* otherwise H-covered Si(110), band of the Si-H stretch of SiH2 bonded to two Si (2 modes per cell) at the reacting site after the step Si2H6(g) → Si2H5* + H* (at two bonded surface atoms (bare Si and bare Si)), 1.3 nm² cell: GGA-PBEsol (remark: the product may have lower forms) ⟨d⟩ of the stretching bonds 1.507 Å
* α-cristobalite SiO2(101) with 4.9 single silanols per nm², band of the O-H stretch of weakly hydrogen-bonded OH bonded to Si (one mode per cell) at the reacting site before the step O-H* + Si(nPr)Cl3 → O-SiCl3* + C3H8, 1.6 nm² cell: GGA-PBEsol ⟨d⟩ of the stretching bonds 0.985 Å
* β-Si3N4(0001) (NH2: 6.0 nm⁻², NH: 6.0 nm⁻²), band of the Si-N stretch of NH bonded to Hf and Si (mixed with the motion of the slab's own bonds; one mode per cell) at the reacting site after the step N-H* + HfCp(NMe2)3 → N-Hf(C5H5)(NMe2)2* + HNMe2, supercell cross-section 1.5 nm²: r2SCAN+rVV10 (remark: the product may have lower forms) ⟨d⟩ of the stretching bonds 1.729 Å, Cartesian spring constant between the bonded atoms along the internuclear axis 17.1 eV/Å², relative contribution of the named vibration to the band 47 %
* adsorbate-free α-Al2O3(0001), band of the Al-N stretch of N bonded to Al and two C (mixed with the motion of the slab's own bonds; one mode per cell) at the reacting site after the step SiMe3(NMe2) → SiMe3* + NMe2*, supercell cross-section 1.4 nm²: r2SCAN+rVV10 (remark: the product may have lower forms) ⟨d⟩ of the stretching bonds 1.817 Å, Cartesian spring constant between the bonded atoms along the internuclear axis 16.1 eV/Å², relative contribution of the named vibration to the band 38 %